## Al4PAs2Sb (Pm)
DFT (PBE) results
lattice parameter along the a axis: 7.100 angstrom
unit cell dimension b: 4.101 angstrom
c: 7.109 angstrom

## Al3N2P (P3m1), Fe substituting for Al (site 3 of 6), 1 in 18
DFT (PBE) results
lattice parameter along the a axis: 3.332 angstrom
c: 16.83 angstrom
average bond length at the dopant site (3 nearest neighbors): 2.115 angstrom
atomic volume change ΔΩ/Ω_0: -0.184 %

## MoWSe2Te2 (Pm)
rev-vdW-DF2 results
lattice parameter along the a axis: 6.079 angstrom
unit cell dimension b: 3.399 angstrom
c: 13.60 angstrom
conventional-cell β: 91.35 °

## TiHfSi2 (Pmc21), point defect Mn_Ti, sublattice concentration 1/8
DFT (PBE) results
lattice parameter along the a axis: 3.715 angstrom
unit cell dimension b: 5.133 angstrom
c: 6.747 angstrom
average bond length at the dopant site (7 nearest neighbors): 2.671 angstrom
atomic volume change ΔΩ/Ω_0: -0.372 %

## LaY2N3 (P-3m1)
DFT (PBEsol) results
lattice parameter along the a axis: 3.519 angstrom
c: 8.685 angstrom

## FeIrAl2 (Fm-3m), Zn substituting for Al, 6.25% Zn
DFT (PBEsol) results
lattice parameter along the a axis: 5.849 angstrom
average bond length at the dopant site (8 nearest neighbors): 2.535 angstrom
atomic volume change ΔΩ/Ω_0: 0.172 %

## NiO (R-3m), point defect Sb_Ni, sublattice concentration 1/14
DFT (PBE) results
lattice parameter along the a axis: 3.021 angstrom
c: 7.349 angstrom
average bond length at the dopant site (6 nearest neighbors): 2.270 angstrom
atomic volume change ΔΩ/Ω_0: 5.187 %

## NiCo3Si8 (Pm-3m), point defect As_Si, 12.5% As-doped
DFT (PBEsol) results
lattice parameter along the a axis: 5.372 angstrom
average bond length at the dopant site (4 nearest neighbors): 2.356 angstrom
atomic volume change ΔΩ/Ω_0: 2.751 %